DFT results

r2SCAN run on Sc2TaNbO8 (space group Immm) finished: conduction-band effective mass = 0.96 m0
PBE+D3(BJ) run on monoclinic Ga₃Se₂Te (space group Cm), -2.4% (001) biaxial strain finished: calculated Eg^dir = 0.516 eV
r2SCAN run on monoclinic C₂TaTi (space group P2/m), -0.75% uniaxial deformation along [001] finished: a = 5.401 Å, lattice parameter b = 3.123 Å, c = 7.573 Å, mass per unit volume = 9.860 g/cc, mean NN distance = 2.174 Å, shortest Ti–X distance (X in the first shell) = 2.160 Å
r2SCAN run on tetragonal ordered KTa₀.₅Nb₀.₅O₃ (space group P4mm), -1% (001) biaxial strain finished: elastic strain energy = 3.764 meV per atom, average in-plane stress (tensile positive) = -4.316 GPa
PET-OMat-S (machine-learned potential) run on hcp copper (space group P6₃/mmc) finished: K0 = 143 GPa; vs experiment: Cu (fcc, Fm-3m): bulk modulus = 137 GPa
r2SCAN+rVV10 run on CuSe (space group P63mc) (remark: doubtful: it includes the strain energy of another functional's geometry) finished: energy relative to the P63/mmc phase = 12.31 meV per atom
r2SCAN run on ScAlSi (space group P-6m2) finished: density of states within about 0.4 eV of the Fermi energy = 0.229 states/eV per atom
HSE06 run on trigonal AlLi₂O₄Rh (space group P3̄m1) finished: calculated Eg^dir = 3.257 eV
r2SCAN run on Zn2SeTe (space group R3m) finished: min. optical phonon freq. at Γ (imag. as negative) = 48.98 cm⁻¹
LDA run on orthorhombic AgAuSn₈ (space group C222) finished: calculated energy band gap = 0.00 eV
rigid-ion Morse (force field) run on GeTiO4 (space group P-421m), +1.6% biaxial strain in the (001) plane finished: elastic strain energy = 6.827 meV per atom, average in-plane stress (tensile positive) = 6.608 GPa
PBE run on trigonal AsBGaSb (space group P3m1) finished: volume per atom = 20.4 A^3/atom
HSE06@PBE run on rhombohedral LiS₂Sb (space group R3̄m), cell parameters taken from LiSbSe₂ finished: calculated energy band gap = 1.47 eV
PBEsol run on LiInV2O6 (space group P4/mmm) finished: mass per unit volume = 5.071 g/cc, mean NN distance = 2.010 Å, a = 3.716 Å, c = 7.580 Å, ⟨dNN⟩ (Li site, 12-fold coordination) = 2.640 Å
PBE+U run on monoclinic Ag₆GdIn₆ (space group C2/m) finished: magnetic moment per atom = 0.00 μ_B/atom
PET-OMat-S (machine-learned potential) run on monoclinic HfNbO₄ (space group P2₁) finished: volume per atom = 11.5 A^3/atom